Simulation summary

SiO₂/Si(001), Si dangling bond (backed by three Si, a model of the Pb1 centre) near the interface, 0.6 Å into the Si from interface 2, total charge 0, reaction: Si-H + HCl → Si-Cl + H2 by RPBE (remark: one path at one site in one model; not checked against measurements) → energy of the initial state relative to the neutral passivated site alone and HCl in the gas 1.61 eV, energy of the transition state relative to the neutral passivated site alone and HCl in the gas 2.50 eV, energy of the final state relative to the neutral passivated site alone and HCl in the gas 0.92 eV, reaction energy from separated reactants to separated products 0.19 eV
threefold-coordinated Si atom (O_3≡Si•) near the interface of SiO₂ on polar 4H-SiC faces, 4.6 Å into the amorphous SiO2 from interface 1, the Si face, (0001), of 4H-SiC against SiO2, total charge 0, reaction: Si-H + HCl → Si-Cl + H2 by r2SCAN+rVV10 (remark: one path at one site in one model; not checked against measurements) → energy of the initial state relative to the neutral passivated site alone and HCl in the gas -0.05 eV, energy of the transition state relative to the neutral passivated site alone and HCl in the gas 1.48 eV, reaction energy from separated reactants to separated products -0.79 eV